Simulation summary

With LC-ωPBE-D3(BJ)/SMD//B3LYP-D4, we obtain for the aqueous cleavage of the Ge-O bond of Ge(OGeH3)2(OH)-OGeH3 (a cluster model of GeO2) by HF with H3O⁺ (3 further explicit waters, etchant at 1 mol/L, its parts already together, an alternative to the lowest path found, associative path) (remark: this method missed its lab check) an effective activation Gibbs energy at 25 °C (maximum rise above the lowest preceding minimum, reactants included) of 42.9 kJ mol⁻¹.

With ωB97M-V/SMD//B3LYP-D4, we obtain for the aqueous cleavage of the Si-Si bond of SiH(OSiH3)(SiH3)-SiH3 (a cluster model of silicon's native oxide) by water (helped by H3PO4) (3 additional explicit water molecules, 1 M etchant, associative pathway, not the lowest path found) (remark: this method missed its lab check) an effective activation Gibbs energy at 25 °C (maximum rise above the lowest preceding minimum, reactants included) of 126.5 kJ mol⁻¹.

Calculations on hydrolysis of the Si–Si bond in the SiGe cluster model Si(OH)3-Si(SiH3)2GeH3 in aqueous solution (alternative associative route rather than the lowest found, in neat water with 3 additional explicit waters) with PBE0-D3(BJ)/SMD//B3LYP-D4 (remark: this method missed its lab check) yield an effective activation Gibbs energy at 25 °C (maximum rise above the lowest preceding minimum, reactants included) of 72.1 kJ mol⁻¹.

Calculations on Ge(OH)–OGeOH + H3O⁺(aq) (Ge–O acid hydrolysis, GeO cluster model) (3 added explicit waters, c(etchant) = 1 mol/L, along the associative path) with LC-ωPBE-D3(BJ)/SMD//B3LYP-D4 (remark: this method missed its lab check) yield an effective activation Gibbs energy at 25 °C (maximum rise above the lowest preceding minimum, reactants included) of 32.0 kJ mol⁻¹ and a log10 k (Eyring, per bond, k in s⁻¹, 25 °C, 1 M etchant) of 7.2.